Compound	Symmetry	Method	Result
NaLaCo4P4	P4/mmm, #123	r2SCAN	site-projected magnetic moment of La 0.10 μB; site-projected magnetic moment of Co 0.58 μB
K2PtS2	Immm, #71	r2SCAN	CBM effective mass 0.70 m_0
Cr2Ni6Rh	Fmmm, #69	r2SCAN	bare plasma frequency ω_pl 2.95 eV; rms electron group velocity at E_F 1.93 ×10⁵ m/s; product of resistivity and mean free path 12.5 ×10⁻¹⁶ Ω m²; lowest plasma frequency ω_p 2.70 eV; ħω_p (max) 3.10 eV; product of resistivity and electron mean free path along the most favourable axis 11.8 ×10⁻¹⁶ Ω m²
TlPbInCl6	P312	r²SCAN+rVV10	m_e* (DOS) 1.4 m_0; CB effective density of states at 300 K 4.1e+19 cm⁻³; energy separation between the two lowest conduction bands 1.23 eV; effective mass (holes) 2.7 m_0; valence-band density-of-states effective mass 2.8 m_0; effective density of states in the valence band at 300 K 1.1e+20 cm⁻³
Ti2FeCu	P4/mmm, #123	r2SCAN	site-projected magnetic moment of Ti 0.66 μB; site-projected magnetic moment of Fe -1.79 μB; site-projected magnetic moment of Cu 0.09 μB
La2Mn2C2N	C2/m	r2SCAN	bare plasma frequency ω_pl 2.34 eV; rms electron group velocity at E_F 2.80 ×10⁵ m/s; product of resistivity and mean free path 26.1 ×10⁻¹⁶ Ω m²; lowest plasma frequency ω_p 1.53 eV; ħω_p (max) 3.25 eV; product of resistivity and electron mean free path along the most favourable axis 14.4 ×10⁻¹⁶ Ω m²
Li2NpMo2O10	P-1, #2	r²SCAN+U	electric field gradient V_zz at Li -0.053 ×10²¹ V/m²; Li quadrupolar asymmetry parameter η_Q 0.67; absolute value of the nuclear quadrupole coupling constant of lithium 0.051 MHz; highest NQR transition frequency for Li 0.027 MHz; electric field gradient V_zz at Mo 3.37 ×10²¹ V/m²; Mo quadrupolar asymmetry parameter η_Q 0.79
RbOsBr6	R-3m	r²SCAN+rVV10 shifted to the HSE06 gap	n_o(589 nm) 2.46; refractive index for 589 nm light polarised parallel to the c-axis 2.76